According to r2SCAN meta-GGA, Li₂MgPt₂Si₂ [#166] has an electronic DOS at the Fermi energy of 0.26 per eV per atom.

According to r2SCAN meta-GGA, InY₂Zn₃ [#69] has an electronic DOS at the Fermi energy of 0.54 per eV per atom.

According to r2SCAN meta-GGA, TiPt5Si [P4/mmm] has an electronic DOS at the Fermi energy of 0.20 per eV per atom.

At the r2SCAN+U level, double perovskite Ca₂MnO₆Re shows an electronic DOS at the Fermi energy of 0.065 per eV per atom.

At the r2SCAN meta-GGA level, FeIr5 [Cm] shows an electronic DOS at the Fermi energy of 0.91 per eV per atom.

According to r2SCAN+U, Ba10MnRu4O20 [I4/mmm] has an electronic DOS at the Fermi energy of 0.32 per eV per atom.

At the r2SCAN meta-GGA level, AlGaZn [#12] shows an electronic DOS at the Fermi energy of 0.33 per eV per atom.

According to r2SCAN meta-GGA, Sc2V4Co3C3 [C2/c] has an electronic DOS at the Fermi energy of 0.51 per eV per atom.

According to r2SCAN meta-GGA, Y2MgZr3N6 [C2/m] has an electronic DOS at the Fermi energy of 0.20 per eV per atom.

According to r2SCAN meta-GGA, TlMnSe2 [R-3m] has an electronic DOS at the Fermi energy of 0.32 per eV per atom.

At the r2SCAN meta-GGA level, MgNi₄Zn₈ [#139] shows an electronic DOS at the Fermi energy of 0.38 per eV per atom.

At the r2SCAN meta-GGA level, Zr5FePb3 [P63/mcm] shows an electronic DOS at the Fermi energy of 0.62 per eV per atom.